Compound & Symmetry & Case & Theory & Remark & Result & measured \\
\hline
Sc₃Fe₇Ga₂ & No. 12 & neutral Fe vacancy (7-fold site), 36-atom cell, μi = μi(pure element) & r2SCAN meta-GGA & - & defect formation enthalpy ΔHf 2.1 eV & - \\
Ni₃AuO & No. 221 & substitutional N impurity at the O site, 1 out of 7 & SOGGA & - & near-Fermi-level density of states (DOS, window half-width ≈ 0.4 eV) 1.342 states/eV per atom & - \\
ω-Ti & - & (10-11)-oriented surface, 11.4 Å slab & SG4 & - & workfunction 3.9 eV & Ti (hcp, P63/mmc): work function 4.33 eV \\
TaIrSi & Pnma & - & optB86b-vdW & - & near-Fermi-level density of states (DOS, window half-width ≈ 0.4 eV) 0.317 states/eV per atom & - \\
ordered In₀.₅Ga₀.₅P₀.₃₇₅As₀.₆₂₅ & No. 156 & substitutional Sn impurity at the P site (next to 3 Ga and 1 In), 1 out of 9 & HSE06 hybrid DFT & - & substitution energy 1.6 eV & - \\
Ca2Pt6Si3 & P31m & - & DFT (PBEsol) & - & near-Fermi-level density of states (DOS, window half-width ≈ 0.4 eV) 0.393 states/eV per atom & - \\
TaWV₂C₄ & No. 10 & substitutional Cr impurity at the W site, 1 out of 4 & DFT (PBEsol) & doubtful & total magnetic moment per cell 0.963 μB & - \\
Ge7Si4C & Cm & neutral H interstitial, 36-atom cell & DFT-LDA & - & near-Fermi-level density of states (DOS, window half-width ≈ 0.4 eV) 0.107 states/eV per atom & - \\